First-principles data

- Si-Si bond cleavage in Si(OH)3-SiH3 (a cluster model of silicon) by NH3 in aqueous solution, with 3 extra explicit water molecules and 1 M etchant, via an associative route: ωB97M-V/C-PCM//B3LYP-D4 (remark: this method missed its lab check) Gibbs energy ΔG of the post-reactive complex relative to the reactants at infinite separation (25 °C) -67.0 kJ/mol
- amorphous In-Ga-Zn oxide (In:Ga:Zn = 2:1:2), O atom (bonded to 3 In and 1 Ga; 3.00 Å from the defect) at an O vacancy (charge +2; the missing O was bonded to 2 In, 1 Ga and 1 Zn; nearest metals Zn at 2.0 Å, Ga at 2.4 Å, In at 2.4 Å, In at 2.4 Å and Zn at 3.2 Å): LAK on r2SCAN geometries (remark: such values missed their lab check; a learned potential made the glass; includes a lasting rearrangement of the glass) NQCC C_Q for ¹⁷O -0.80 MHz
- pristine Cu(100), ordered monolayer of the amine C4H11N (R-NH2 → RNH2*, R = butyl), packing density 5.26 molecules/nm², 2 per supercell: optB88-vdW on rev-vdW-DF2 geometries (remark: this kind of calculation missed its lab check; such changes were mostly too negative; noisy by about 0.05 eV) work function shift ΔΦ on coating -2.91 eV
- second intermediate in the aqueous cleavage of the Si-O bond of SiF2-O in the ring SiF2O(SiH2O)3 (a cluster model of SiO2) by HF, 3 further explicit waters, etchant at 1 mol/L, associative path; at this point: adduct: B3LYP-D4/C-PCM Si-O bond distance (bond to the leaving group) 1.723 Å
- P42/nmc tetragonal ZrO2, Mg on 3.12% of cation sites, compensating O vacancies on 1.56% of O sites, ε_xx = ε_yy = -3% referred to the polar phase's (001) plane, this phase's own lowest-energy orientation, one SQS realization, Zr31MgO63: r2SCAN+rVV10 cell volume divided by the number of cation sites 32.72 Å³, (σ_xx + σ_yy)/2 with z along the plane normal, tensile positive -8.6 GPa
- wurtzite zinc oxide [P63mc], Si-on-O substitution: r2SCAN with HSE06 band edges + a hydrogenic model with r2SCAN's band mass (remark: the host's gap may be too narrow) (2+/1+) CTL above the VBM 2.41 eV, (2+/1+) CTL below the CBM 0.13 eV, (1+/0) CTL above the VBM 2.51 eV, (1+/0) CTL below the CBM 0.03 eV
- amorphous Al2O3 with 7.2 OH per nm², reaction OH* + PhPO3H2 → C6H6O3P* + H2O (PhPO3H2 = phenylphosphonic acid), 1.11 nm² cell: rev-vdW-DF2//r2SCAN+rVV10 (remark: not checked against measurements; one patch of a glass that a learned potential made; the slab has a lower form) ΔE_rxn (separated reactants → adsorbed products) -2.18 eV, overall reaction energy, separated reactants to separated products -1.15 eV, energy cost of desorbing the volatile by-product 1.03 eV
- gas-phase dissociation InCl2(NEt2) → InCl2 + NEt2: PBE0-D3(BJ)//ωB97X-D3(BJ) (remark: not checked against measurements) bond strength (BDE, 0 K) 2.21 eV
- gas-phase reaction GeF4 + NH3 → GeF3(NH2) + HF: transition-state theory on r2SCAN-D4//PBE0-D3(BJ) (remark: not checked against measurements; the barrier from the reactants' complex may be much higher) decadic logarithm of the rate per molecule (s⁻¹) at T = 200 °C with 100 Pa of the co-reactant -0.1, decadic logarithm of the rate per molecule (s⁻¹) at T = 300 °C with 100 Pa of the co-reactant 0.5, decadic logarithm of the rate per molecule (s⁻¹) at T = 400 °C with 100 Pa of the co-reactant 0.9
- niobium disilicide [P6222], hop of a host Si atom into an adjacent Si vacancy, jump distance 2.84 Å, fractional displacement (0.32, -0.37, 0): RPBE + a wind-force scattering model (remark: the same calculation in r2SCAN missed its lab check; the calculated sign isn't robust; its sign is often wrong in transition metals) K (= Z*_w·ρ, j ∥ jump direction, negative along the electron flow) -29 micro-ohm cm
- the gas-phase dissociative electron attachment e⁻ + SiF3(NEtMe) → SiF3⁻ + NEtMe: ωB97M-V//ωB97X-D3(BJ) (remark: not checked against measurements) reaction threshold energy from thermochemistry at 0 K 2.02 eV
- ZrO2(-111) (monoclinic, clean surface), surface Zr atom (bonded to 6 O and H, and to N of the adsorbate; 1.3 Å below the adsorbate-free surface's top heavy atom) beside the adsorbed product of the step SiMe3(NMe2) → SiMe3* + NMe2*, θ = 0.75 nm⁻²: r2SCAN ΔSCF on r2SCAN+rVV10 geometries (remark: its lab check passed, but had no case like this; the product may have lower forms; less sure for a transition metal in a compound) Zr 3d5/2 CLS relative to the substrate component -0.16 eV, initial-state contribution to the substrate-referenced zirconium 3d5/2 binding-energy shift -0.09 eV, screening component of the substrate-referenced zirconium 3d5/2 binding-energy shift -0.07 eV
- ruthenium [P63/mmc], W replacing Ru at the I_2 fault, (0001) plane,: DFT-r2SCAN QTAIM charge of W in the site adjacent to the fault plane 0.87 e, d_min(W–X) at the site nearest the fault plane, X = any neighboring atom 2.66 Å, net atomic charge of W from Bader analysis, far from the fault 0.91 e, d_NN(W) far from the fault 2.652 Å, relaxation volume far from the fault 2.4 Å³
- wurtzite Al0.67Sc0.33N(0001) film sandwiched between two Al(001) electrodes under short-circuit boundary conditions, 8 cation layers, cation-ordered alloy with the minority species in zigzag chains, face-centered cubic Al strained into lattice match with the film, sharp-interface monodomain model, layers indexed from the interface at the tail of P: r2SCAN+rVV10 (remark: not checked against measurements; an electrode reconstructed) layer-resolved density of states at E_F for cation layer 7 0.0057 per eV per cation, layer-resolved density of states at E_F for cation layer 8 0.046 per eV per cation
- product complex for the gas-phase ligand-exchange reaction NbF5 + AlI3 → NbF4I + AlFI2, spin multiplicity 1: ωB97X-D3(BJ) length of the Nb–F bond that is cleaved in the reaction 2.15 Å, Nb-F Mayer bond order (bond broken by the reaction) 0.33, length of the Al–I bond that is cleaved in the reaction 5.12 Å, Al-I Mayer bond order (bond broken by the reaction) 0.00, r_Nb–I (bond formed during the reaction) 2.58 Å, Mayer bond order of the Nb–I bond formed in the reaction 1.33
- SiH3N(CH3)2(ads) → SiH2N(CH3)2(ads) + H(ads) on HfSi(210) (Si termination, b < c < a setting): optB88-vdW//rev-vdW-DF2 (remark: the same calculation in rev-vdW-DF2 missed its lab check) activation energy from the adsorbed reactant 0.12 eV, E_TS − E(gas-phase reactant) -1.65 eV